Calculated properties

Crystal & Symmetry & System & Functional & Remark & Result \\
\hline
InAl$_{3}$P$_{4}$ & P-43m, #215 & substitutional Na impurity at the Al site, an ordered alloy & r2SCAN meta-GGA & the spin is unsure & unpaired electron count at charge +1 3; unpaired electron count at charge 0 2; unpaired electron count at charge -1 1; unpaired electron count at charge -2 0.0; Na local moment for q = +1 (PAW sphere) 0.02 Bohr magnetons; Na local moment for q = 0 (PAW sphere) 0.01 Bohr magnetons \\
YAG (Y$_{3}$Al$_{5}$O$_{12}$) & Ia-3d, #230 & substitutional K impurity at the Al site, on the 16a site with 6 O neighbours at a mean 1.92 Å & r2SCAN meta-GGA & - & unpaired electron count at charge +2 0.0 \\
Al$_{7}$BN$_{8}$ & Cm, #8 & substitutional Bi impurity at the Al site, an ordered alloy, on the 4b site with 4 N neighbours at a mean 1.88 Å & r2SCAN meta-GGA & - & unpaired electron count at charge +2 0.0; unpaired electron count at charge +1 1; unpaired electron count at charge 0 0.0; unpaired electron count at charge -1 1; unpaired electron count at charge -2 0.0; Bi local moment for q = +1 (PAW sphere) 0.09 Bohr magnetons \\
normal spinel MgAl$_{2}$O$_{4}$ & - & substitutional vanadium impurity at the Mg site & r2SCAN meta-GGA & - & unpaired electron count at charge +3 0.0; unpaired electron count at charge +2 1; unpaired electron count at charge +1 2; unpaired electron count at charge 0 3; unpaired electron count at charge -1 4; V local moment for q = +2 (PAW sphere) 0.96 Bohr magnetons \\
Zn2SnO4 & P4122 & Mg on Sn's site & r2SCAN meta-GGA & - & unpaired electron count at charge 0 0.0; unpaired electron count at charge -1 1; unpaired electron count at charge -2 0.0; Mg local moment for q = -1 (PAW sphere) 0.00 Bohr magnetons \\
InAlP$_{2}$ & P-4m2, #115 & substitutional C impurity at the In site & r2SCAN meta-GGA & - & unpaired electron count at charge +1 0.0; unpaired electron count at charge 0 1; unpaired electron count at charge -1 0.0; C local moment for q = 0 (PAW sphere) 0.34 Bohr magnetons \\
Si2CN4 & Aea2 & Ni on Si's site & r2SCAN meta-GGA & - & unpaired electron count at charge -1 3; unpaired electron count at charge -2 2; Ni local moment for q = -1 (PAW sphere) 1.82 Bohr magnetons; Ni local moment for q = -2 (PAW sphere) 1.58 Bohr magnetons \\
HfSiO4 & I41/amd & K on Hf's site & r2SCAN meta-GGA & - & unpaired electron count at charge +1 0.0; unpaired electron count at charge -2 1; unpaired electron count at charge -3 0.0 \\
MgZnSe$_{2}$ & P-4m2, #115 & substitutional Li impurity at the Zn site, an ordered alloy & r²SCAN+rVV10 & - & unpaired electron count at charge 0 1; unpaired electron count at charge -1 0.0 \\
GaP & - & interstitial Mn atom & r2SCAN meta-GGA & a lower state may be missing & unpaired electron count at charge +2 5; unpaired electron count at charge +1 4; unpaired electron count at charge 0 3; Mn local moment for q = +2 (PAW sphere) 3.97 Bohr magnetons; Mn local moment for q = +1 (PAW sphere) 3.42 Bohr magnetons; Mn local moment for q = 0 (PAW sphere) 2.95 Bohr magnetons \\
zincblende ZnS & F-43m, #216 & substitutional Si impurity at the S site & r2SCAN meta-GGA & the spin is unsure & unpaired electron count at charge +4 0.0; unpaired electron count at charge 0 2; unpaired electron count at charge -1 1; unpaired electron count at charge -2 0.0; Si local moment for q = 0 (PAW sphere) 0.38 Bohr magnetons \\
fluorite CaF$_{2}$ & - & substitutional Rh impurity at the Ca site & r2SCAN meta-GGA & the spin is unsure & unpaired electron count at charge +3 0.0; unpaired electron count at charge +2 1; unpaired electron count at charge +1 0.0; unpaired electron count at charge 0 3; unpaired electron count at charge -1 2; unpaired electron count at charge -2 1 \\